Compound & Space group & Case & Theory & Absorptance of the freestanding film at 589 nm [%] & Absorptance of the freestanding film at 193 nm [%] \\
\hline
monoclinic ReWS$_{2}$Se$_{2}$ & Cm, monoclinic & atomically thin sheet, 1 layer thick & r2SCAN+D3(BJ) & 4.606 & 15.01 \\
monoclinic CaPS$_{3}$ & C2/m, monoclinic & atomically thin sheet, 2-layer & MS-B86bl & 0.000 & 23.54 \\
orthorhombic CsH$_{2}$I & Pmmn, orthorhombic & (010) surface, 11.1 Å thick film & DFT (r2SCAN) & 0.000 & 10.18 \\
monoclinic AlB$_{3}$N$_{2}$P$_{2}$ & Cm, monoclinic & atomically thin sheet, 2-layer & GW (G0W0 from PBEsol) & 0.000 & 22.82 \\
orthorhombic CaLiSb & Pnma, orthorhombic & (001) surface, 8.2 Å thick film & DFT-PBEsol & 7.700 & 8.610 \\
tetragonal Ga$_{3}$NP$_{2}$ & I$\bar{4}$m2, tetragonal & (100) surface, 7.3 Å thick film & DFT-PBEsol & 2.601 & 15.39 \\
ScTaO4 & P2/m & sheet, 3 layers & r2SCAN+D3(BJ) & 0.000 & 20.87 \\
Zn2HfO4 & Pbam & (010) surface, 4.8 Å film & hybrid DFT (HSE06) & 0.000 & 3.847 \\
hexagonal platinum disulfide & P6$_{3}$mc, hexagonal & atomically thin sheet, 4-layer & r2SCAN+D3(BJ) & 24.92 & 14.22 \\
Mg2NF & I41/amd & (001) surface, 10.0 Å film & DFT (r2SCAN) & 0.000 & 7.522 \\
WMoSTe3 & P21/m & sheet, 1 layer & r2SCAN+rVV10 & 10.33 & 9.719 \\
pyrite-type SiN$_{2}$ & - & (001) surface, 11.1 Å thick film & DFT (r2SCAN) & 0.000 & 9.013 \\
ScAgSn & P-6m2 & (11-20) surface, 7.0 Å film & DFT (r2SCAN) & 11.83 & 8.211 \\
orthorhombic mercury sulfide & Pmn2$_{1}$, orthorhombic & (100) surface, 15.3 Å thick film & hybrid DFT (HSE06) & 2.193 & 23.92 \\
CuAuRb$_{2}$Te$_{2}$ & - & thin film exposing the (100) face, roughly 8 angstroms thick, using the ordered phase's crystallographic axes, outermost rubidium atoms replaced by thallium & TASK & 3.912 & 8.026 \\